Simulation summary

Calculations on Zn substituting for Li in Na2Li2SrP2 (R-3m) (1 in 14) with r2SCAN yield a unit-cell parameter a of 4.421 Å, a unit-cell edge length c of 25.89 Å, an average distance from the dopant site to its 3 nearest neighbors of 2.443 Å and a change in cell volume per atom of 0.054 %.
With r2SCAN, we obtain for InGaAl2P4 (I-42m, no. 121) a unit-cell parameter a of 5.585 Å and a unit-cell edge length c of 11.10 Å.
Calculations on Si substituting for B (site 3 of 5) in AlB5N6 (P3m1) (20% Si) with r2SCAN yield a unit-cell parameter a of 2.693 Å, a unit-cell edge length c of 13.70 Å, an average distance from the dopant site to its 4 nearest neighbors of 1.792 Å and a change in cell volume per atom of 8.019 %.
With r2SCAN, we obtain for Cd_Ti (10-fold site) in Ti3Cu4 (I4/mmm, no. 139) (1 in 15) a unit-cell parameter a of 3.116 Å, a unit-cell edge length c of 19.88 Å, an average distance from the dopant site to its 10 nearest neighbors of 2.702 Å and a change in cell volume per atom of 0.637 %.
With r2SCAN, we obtain for Cd_Ga in In3GaN2As2 (Amm2, no. 38) (1 in 4) a unit-cell parameter a of 3.780 Å, a lattice parameter b of 7.718 Å, a unit-cell edge length c of 11.13 Å, an average distance from the dopant site to its 2 nearest neighbors of 2.402 Å and a change in cell volume per atom of 1.098 %.
With r2SCAN, we obtain for ScCuB (Cmcm) a unit-cell parameter a of 3.440 Å, a lattice parameter b of 13.94 Å and a unit-cell edge length c of 3.126 Å.
Calculations on La substituting for Gd in M-type GdTaO4 (C2/c) (1 in 4) with PBEsol yield a unit-cell parameter a of 7.046 Å, a lattice parameter b of 11.10 Å, a unit-cell edge length c of 5.081 Å, an average distance from the dopant site to its 8 nearest neighbors of 2.454 Å and a change in cell volume per atom of 2.233 %.
Calculations on Co2Ni2Ge3Si5 (Cm) with r2SCAN yield a unit-cell parameter a of 12.81 Å, a lattice parameter b of 3.842 Å, a unit-cell edge length c of 6.668 Å and an angle between the a and c axes of the conventional cell of 99.95 degrees.
With r2SCAN, we obtain for Si_Ge in TiGeO4 (P21212, no. 18) (1 in 8) a unit-cell parameter a of 4.419 Å, a lattice parameter b of 4.804 Å, a unit-cell edge length c of 5.412 Å, an average distance from the dopant site to its 6 nearest neighbors of 1.818 Å and a change in cell volume per atom of -1.019 %.
Calculations on Nb6WRh (Pm-3, no. 200) with r2SCAN yield a unit-cell parameter a of 5.181 Å.
With r2SCAN, we obtain for Ir3Rh3Al2 (Pmmm) a unit-cell parameter a of 3.803 Å, a lattice parameter b of 3.819 Å, a unit-cell edge length c of 7.638 Å, a theoretical density of 14.06 g/cm³, a ⟨dNN⟩ of 2.693 Å and a mean interatomic distance between aluminum and its 12 nearest neighbouring atoms of 2.697 Å.
Calculations on Nb3CrAl2C2 (P3m1, no. 156) with PBEsol yield a unit-cell parameter a of 3.039 Å, a unit-cell edge length c of 13.48 Å, a theoretical density of 6.297 g/cm³, a ⟨dNN⟩ of 2.265 Å and a shortest interatomic contact of 1.984 Å.